Simulation summary

Within DFT (r2SCAN), rhombohedral Li$_{2}$Be$_{3}$GeN$_{4}$ [R3m] is found to have a theoretical direct band gap of 3.00 eV.

calcite CaCO3 [R-3c] was studied in hybrid DFT (HSE06), where its theoretical direct band gap equals 7.36 eV and its volumetric mass density equals 2.68 g/cc. Experimentally, it has a density of 2.7 g/cm³ (calcite).

tetragonal MgZn$_{2}$BeTe$_{4}$ [I$\bar{4}$2m] was studied in hybrid DFT (HSE06), where its theoretical direct band gap equals 2.75 eV.

Within r²SCAN+U, tetragonal BiCoO$_{4}$ [I4$_{1}$md] is found to have a theoretical direct band gap of 0.54 eV.

Within DFT (r2SCAN), rhombohedral BaLaZnOsO$_{6}$ [R3] is found to have a theoretical direct band gap of 1.35 eV.

Within hybrid DFT (HSE06), tetragonal ZnCP$_{2}$ [I$\bar{4}$2d] is found to have a theoretical direct band gap of 1.64 eV.

Within hybrid DFT (HSE06), tetragonal CaPb$_{2}$F$_{6}$ [I4/mmm] is found to have a theoretical direct band gap of 6.09 eV.

triclinic (CH$_{5}$N)(S$_{6}$)$_{2}$ [P1] was studied in hybrid DFT (HSE06), where its theoretical direct band gap equals 2.90 eV.

Within hybrid DFT (HSE06), rock-salt LiCl [Fm-3m] is found to have a theoretical direct band gap of 7.78 eV, a volumetric mass density of 2.11 g/cc and a formation energy with respect to competing phases of 23 meV/atom. In the lab, it shows a band gap of 9.5 eV (NaCl structure, approximate value) and a density of 2.068 g/cm³ (rock salt, 295 K, X-ray density).

LiLa(SO4)2 [P-3m1] was studied in hybrid DFT (HSE06), where its theoretical direct band gap equals 6.89 eV.

Within hybrid DFT (HSE06), hexagonal SrAl$_{2}$P$_{2}$ [P6$_{3}$/mmc] is found to have a theoretical direct band gap of 2.06 eV, a volumetric mass density of 2.98 g/cc and a formation energy with respect to competing phases of 43 meV/atom.

Within hybrid DFT (HSE06), orthorhombic NaNO$_{2}$ [Imm2] is found to have a theoretical direct band gap of 4.70 eV, a volumetric mass density of 2.12 g/cc and a formation energy with respect to competing phases of 22 meV/atom. Experiment gives it an optical gap of 3.14 eV (293 K) and a density of 2.168 g/cm³ (β, 298 K).

cubic RbBaCoH$_{6}$ [F$\bar{4}$3m] was studied in hybrid DFT (HSE06), where its theoretical direct band gap equals 4.30 eV.

Within HSEsol, Rb2CuAuCl6 [I4/mmm] is found to have a theoretical direct band gap of 1.25 eV, a volumetric mass density of 4.03 g/cc and a formation energy with respect to competing phases of 20 meV/atom.

Within hybrid DFT (HSE06), gudmundite (FeSbS) is found to have a theoretical direct band gap of 1.66 eV.

triclinic P$_{2}$O$_{2}$F$_{4}$ [P$\bar{1}$] was studied in hybrid DFT (HSE06), where its theoretical direct band gap equals 6.93 eV.